Computed values

SnSe [P63mc], (11-21) surface
functional: DFT-r2SCAN
surface energy: 0.18 J m⁻²

monoclinic Ba2 H1 P3 Sr3(0 0 1) slab [C2/m, #12]
functional: DFT-r2SCAN
surface energy: 0.57 J m⁻²

trigonal Br1 Cl1 Na2 Rb2 Sb2 Sn2(10-12) slab [P-3m1, #164]
functional: r2SCAN+rVV10
surface energy: 0.42 J m⁻²

monoclinic Ge3 S8 Si1(0 0 1) slab [Cc, #9]
functional: r2SCAN+rVV10
surface energy: 0.14 J m⁻²

tetragonal SiTe₂ (silicon ditelluride) [I-42d, #122], (1 0 1) slab
functional: r2SCAN+rVV10
surface energy: 0.50 J m⁻²

Cd5Ga2Sb2S5 [Imm2], (110) surface
functional: r2SCAN+rVV10
surface energy: 0.64 J m⁻²

CaTe2 [Pa-3], (100) surface
functional: r2SCAN+rVV10
surface energy: 0.41 J m⁻²

monoclinic Pd1 S3 Si1(4 0 -1) slab [C2/m, #12]
functional: r2SCAN+rVV10
surface energy: 0.17 J m⁻²

NaGaSnN2 [P63mc], (10-10) surface
functional: DFT-r2SCAN
surface energy: 1.38 J m⁻²

monoclinic Hg3 O4 W1(0 1 0) slab [C2/c, #15]
functional: r2SCAN+U
surface energy: 0.18 J m⁻²

BiMgGaS4 [P4/nnc], (110) surface
functional: r2SCAN+rVV10
surface energy: 0.40 J m⁻²

tetragonal Ca1 Cu1 Ni1 P2(1 0 2) slab [P4/nmm, #129], non-spin-polarized
functional: DFT-r2SCAN
surface energy: 0.90 J m⁻²

L12 Fe₃Pt(1 1 0) slab
functional: DFT-r2SCAN
surface energy: 2.15 J m⁻²

tetragonal Ba1 Cs4 P1(1 0 3) slab [P4/nmm, #129]
functional: DFT-r2SCAN
remark: perhaps lowered by a distortion
surface energy: 0.11 J m⁻²

orthorhombic Bi1 Ga1 O4(0 1 0) slab [Cmmm, #65]
functional: DFT-r2SCAN
surface energy: 0.69 J m⁻²

perovskite barium zirconium sulfide(0 1 0) slab
functional: r2SCAN+rVV10
remark: may be polar
surface energy: 0.75 J m⁻²